Cu3GeO4 (Pmn2_1)
functional: PBEsol+U
elastic constant (C44): 4.5 GPa
elastic constant (C55): 19.6 GPa
elastic constant (C66): 34.9 GPa

HgMgSe2 (Pmn2_1)
functional: r2SCAN and r2SCAN+rVV10
remark: signs depend on the cell's orientation
electrons' part of the Pockels coefficient (r33): -4.31 pm/V
electrons' part of the Pockels coefficient (r13): 1.97 pm/V
electrons' part of the Pockels coefficient (r51): 2.13 pm/V
electrons' part of the Pockels coefficient (r23): 1.53 pm/V
electrons' part of the Pockels coefficient (r42): 1.51 pm/V

PdK2S2 (Immm), for T = 300 K
functional: r2SCAN
median free path (heat carriers): 14 nm
median speed (heat carriers): 2.4 km/s
median lifetime (heat carriers): 5.6 ps

SnMnAg2Te4 (I-42m)
functional: r2SCAN+rVV10
volume: 32.4 Å³/atom

palladium diphosphide (C2/c)
functional: r2SCAN
highest mode slope: 5.2 cm-1/GPa
highest mode Gruneisen parameter: 1.20
least Gruneisen parameter of modes from 50 cm-1: -0.3
bulk modulus: 107 GPa

Al3InTe4 (P6_3mc), for T = 600 K
functional: r2SCAN+rVV10
median speed (heat carriers along the best direction): 1.4 km/s
median lifetime (heat carriers along the best direction): 15 ps

Pd2YGe2 (I4/mmm)
functional: r2SCAN
mean on site force constant (Y): 67 N/m
mean on site force constant (Pd): 105 N/m
mean on site force constant (Ge): 149 N/m

C5H6LiN3O3 (P2_1/c)
functional: r2SCAN+rVV10
isochoric specific heat at 298 K: 1.18 J/(g K)